First-principles data

* α-cristobalite SiO2(101) with 4.9 single silanols per nm², band of the O-H stretch of hydrogen-bonded OH bonded to Hf (one mode per cell) at the reacting site after the step O-Hf(C5H5)(NMe2)(OH)* + H2O → O-Hf(C5H5)(OH)2* + HNMe2 (earlier: HfCp(NMe2)3 binds at O-H and loses NMe2 as HNMe2, then H2O replaces the grafted group's NMe2 with OH, releasing HNMe2), 1.6 nm² cell: PBEsol (remark: such values missed their lab check in r2SCAN+rVV10; the product may have lower forms) ν̃_harm 3403 1/cm
* V_N–H complex near the Al2O3/GaN(0001) interface, N-face GaN(000-1)/Al2O3, interface no. 2, 6.2 Å on the GaN side: HISS (remark: one site in one model; the passivant doesn't stay bonded at the defect; not checked against measurements) binding energy with respect to atomic H (positive = exothermic binding), q = +2 → +2 3.43 eV, energy cost of removing the bound H as a free atom with the Fermi energy at the valence band edge Ev of GaN 2.62 eV, binding energy relative to an isolated H atom with the Fermi level at midgap of GaN (positive = bound) 2.16 eV
* bare Rh(111), reaction Ta(NMe2)5 → Ta(NMe2)4* + NMe2* (dissociative adsorption), 0.99 nm² cell: RPBE//r2SCAN+rVV10 (remark: not checked against measurements; its electronic state is in doubt; r2SCAN+rVV10's magnetism here may be an artefact) adsorption energy of the reactant before it reacts (negative values mean binding) 2.43 eV, reaction energy ΔE, separated reactants → product 2.43 eV, energy of reaction from isolated reactants to product, at the best site identified 1.58 eV
* fluorinated α-Al2O3(0001), with 10.2 F per nm², reaction Al(dmae)2* + F* → Al vacancy + AlF(dmae)2(g) (dmae = 2-dimethylaminoethoxide) at a top Al atom (originally bonded to 3 F and 3 O), in a rebuilt form of the surface, 1.37 nm² cell: RPBE//r2SCAN+rVV10 (remark: not checked against measurements; the surface has many rebuilt forms, and lower ones may exist) etch product desorption energy 2.59 eV
* reaction AlCpI2* → AlI2* + (Cp)* on Al/Ir-terminated IrAl(110): harmonic transition-state theory on r2SCAN+rVV10//rev-vdW-DF2 (remark: the same calculation in rev-vdW-DF2 missed its lab check on barriers; an adsorbate's ring lies on the surface, and has nearly left its metal; further bonds break past the saddle) log10 kf(200 °C) in s⁻¹ 4.1, log10 kf(300 °C) in s⁻¹ 5.7, log10 kf(400 °C) in s⁻¹ 6.9
* non-crystalline In-Zn oxide of metal composition In:Zn = 1:1, In atom (bonded to 4 O; to 6 O without the defect; 1.88 Å from the defect) at an O vacancy with one H 2.2 Å away (charge -1; as H on metal; the missing O was bonded to 2 In and 1 Zn; the metals nearest to the vacant site are Zn at 1.7 Å, In at 1.7 Å, In at 1.9 Å, Zn at 3.1 Å and Zn at 3.5 Å): HSE06 on r2SCAN geometries (remark: such values missed their lab check, which had only other elements; a learned potential made the glass; it may ionize in a larger cell; metals trap two of the electrons, and in HSE06 such forms are almost never as stable as charge +1) ¹¹⁵In C_Q 255 MHz
* Ti-substituted 4H-SiC (P63mc, 2.78% of C atoms replaced, dopant density 1.3×10²¹ cm⁻³), periodic supercell, dopant charge state q = 0, k site next to 4 Si, undoped r2SCAN cell parameters, site point group Cs, SOC not included: r2SCAN (remark: not checked against measurements) dopant-induced VB edge shift (host-core reference) -0.148 eV, remaining spectral weight at the top of the valence band 82 %, fraction of the valence band edge state on titanium 2.0 %
* a free-standing (011) film of 6 cation layers cut from polar orthorhombic (Pca21) Hf0.5Zr0.5O2, polar axis c, Hf and Zr in alternate planes, with 1 × (F⁻ added on the positive face and O replaced by F on the negative face) per 37 Å² cell: PBEsol on r2SCAN+rVV10 geometries (remark: not checked against measurements; the bare film is only metastable) ΔE per added surface charge pair vs. the bare slab (HF consumed, H2O released, ΔE < 0 is favorable) -3.928 eV
* a-InGaZnO (In:Ga:Zn = 2:3:1), O atom (neighbours Ga at 1.87 Å (which has 6 O), In at 2.08 Å (6 O), In at 2.12 Å (5 O); 3.84 Å from the defect) at an O vacancy (charge +2; the missing O was bonded to 2 In and 2 Zn; nearest metals In at 1.8 Å, Zn at 2.0 Å, Zn at 2.3 Å, In at 3.0 Å and Ga at 3.3 Å), broadening = 1 eV, energy calibrated to expt. ZnO peak: r2SCAN with a full core hole (remark: not checked against measurements; a learned potential made the glass) σ_peak (O K-edge absorption, 1st of 3 peaks) 0.85 Mb, oxygen K-edge photoabsorption cross section at peak 2 of 3 1.00 Mb, O K-edge XANES peak cross-section (peak 3 of 3) 0.38 Mb
* 4H-SiC (P63mc), O on C's site next to interstitial H, on the quasi-cubic site of C, net spin 1 μB at charge 0 and 0 μB at charge -1, in a metastable form at charge 0: r2SCAN (remark: one vibration describes it poorly; one charge would lose its carrier to a band; from an extrapolated curve; such values missed their lab check) S (q = -1, from the q = 0 geometry) 20
* m-ZrO2 (-111) slab in vacuum (P21/c, 6 cation layers), without passivation, 1 Sn_Zr per 44 Å² cell, dopants in the slab's central layers: r2SCAN+rVV10 (remark: not checked against measurements) average change in bond vectors upon doping, cation layer 1 counted inward from the surface, mean over both sides 0.01 Å, average change in bond vectors upon doping, cation layer 2 counted inward from the surface, mean over both sides 0.01 Å, average change in bond vectors upon doping, cation layer 3 counted inward from the surface, mean over both sides 0.03 Å
* amorphous InGaZnO4 of low density (4.75 g/cm³), O atom (of a hydroxyl; neighbours Zn at 2.01 Å (which has 4 O), Ga at 2.15 Å (5 O), In at 2.30 Å (5 O); H at 0.993 Å; 0.99 Å from the defect) at interstitial H (charge +1; as a hydroxyl; nearest metals Zn at 2.5 Å, Ga at 2.6 Å, Zn at 2.6 Å, In at 2.6 Å and In at 2.8 Å): r2SCAN with a full core hole (remark: such values missed their lab check; a learned potential made the glass) E_onset(with defect) − E_onset(without defect) for the same atom's O K-edge absorption 1.94 eV, change in oxygen K-edge X-ray absorption centroid energy from that of the same atom without the defect 0.76 eV